First-principles data

Within r²SCAN+rVV10, La2NTe (P4/nmm) is found to have a resistivity–mean free path product along the worst axis of 105 ×10⁻¹⁶ Ω m².
dysprosium selenide (Dy3Se4) (I-43d) was studied in r2SCAN, where its real part of the relative permittivity at 633 nm equals 5.3 and its Im(ε) at 633 nm equals 3.8.
silver mercury fluoride (AgHgF3) (R3c) was studied in r²SCAN shifted to the HSE06 gap, where its RI at 589 nm (polarization ⊥ c) equals 2.08 and its refractive index along the c axis at 589 nm equals 2.00.
Within r2SCAN, NiCu2Ga8 intermetallic (C2/m) is found to have an imaginary part of the dielectric constant due to interband transitions at 0.5 eV of 146, an imaginary part of the dielectric constant due to interband transitions at 0.75 eV of 76, an imaginary part of the dielectric constant due to interband transitions at 1 eV of 67, an imaginary part of the dielectric constant due to interband transitions at 1.25 eV of 51, an imaginary part of the dielectric constant due to interband transitions at 1.5 eV of 40 and an imaginary part of the dielectric constant due to interband transitions at 2 eV of 25.
K2Sc2USe6 (C2/m) was studied in r²SCAN+rVV10 shifted to the HSE06 gap, where its static refractive index n(0) equals 2.28, its electronic contribution to the dielectric constant equals 5.19, its refractive index at 589 nm equals 2.42, its long-wavelength refractive-index anisotropy equals 0.227, its refractive-index anisotropy at 589 nm equals 0.320 and its direct-transition absorption onset at α = 1 × 10⁴ cm⁻¹ equals 2.44 eV.
Within r²SCAN+SOC, YFe4Al8 intermetallic (I4/mmm) is found to have a spin magnetization of 0.43 T.
TlAgHg2Cl8 (P-1) was studied in r²SCAN+rVV10, where its average volume per atom equals 26.3 Å^3/atom.
Within r2SCAN, TiTaNb2 intermetallic (F-43m) is found to have a magnitude of the Ti spin magnetic moment with spin-orbit coupling of 0.67 μB, a magnitude of the Ta spin magnetic moment with spin-orbit coupling of 0.19 μB, a magnitude of the Nb spin magnetic moment with spin-orbit coupling of 0.17 μB and a net spin moment with SOC of 1.17 μB per formula unit.
aluminum selenide (AlSe) (C2/m) was studied in r²SCAN+rVV10, where its ΔE_f equals -0.80 eV/atom.
ordered KMg0.5Zn0.5F3 (P4/mmm) was studied in r²SCAN shifted to the HSE06 gap, where its static refractive index n(0) equals 1.44, its electronic contribution to the dielectric constant equals 2.06, its refractive index at 589 nm equals 1.44, its long-wavelength refractive-index anisotropy equals 0.004, its refractive-index anisotropy at 589 nm equals 0.004 and its V-number equals 120.
Ba3V2O18P4 (P-1) was studied in r2SCAN, where its bulk modulus B equals 58 GPa.
Within r2SCAN, Pt7InGe2Bi2 (I4/mmm) is found to have an imaginary part of the dielectric constant due to interband transitions at 0.5 eV of 113, an imaginary part of the dielectric constant due to interband transitions at 0.75 eV of 46, an imaginary part of the dielectric constant due to interband transitions at 1 eV of 34, an imaginary part of the dielectric constant due to interband transitions at 1.25 eV of 31, an imaginary part of the dielectric constant due to interband transitions at 1.5 eV of 28 and an imaginary part of the dielectric constant due to interband transitions at 2 eV of 25.
Within r²SCAN+rVV10, FrCmSe2 (R-3m) is found to have an electric field gradient V_zz at Fr of -36.2 ×10²¹ V/m², an EFG asymmetry parameter η at the Fr site of 0.00, an electric field gradient V_zz at Se of -0.19 ×10²¹ V/m² and an EFG asymmetry parameter η at the Se site of 0.28.
Within r2SCAN, AgZn5Al4 intermetallic (C2/m) is found to have an imaginary part of the dielectric constant due to interband transitions at 0.5 eV of 150, an imaginary part of the dielectric constant due to interband transitions at 0.75 eV of 82, an imaginary part of the dielectric constant due to interband transitions at 1 eV of 51, an imaginary part of the dielectric constant due to interband transitions at 1.25 eV of 37, an imaginary part of the dielectric constant due to interband transitions at 1.5 eV of 22 and an imaginary part of the dielectric constant due to interband transitions at 2 eV of 18.
ordered RbI0.5Br0.25Cl0.25 (P2/m) was studied in r²SCAN+rVV10, where its E_above_hull equals 13 meV atom⁻¹, its cohesive energy per atom equals 3.04 eV/atom, its ρ equals 3.45 g/cm^3 and its heat of formation with spin-orbit effects included equals -1.901 eV/atom.
Within r²SCAN+rVV10, sodium lanthanum uranium sulfide (NaLaUS4) (Imma) is found to have a depth of the opposite-spin VBM below the overall VBM of 1.98 eV and an opposite-spin conduction band edge above the CBM of 0.87 eV.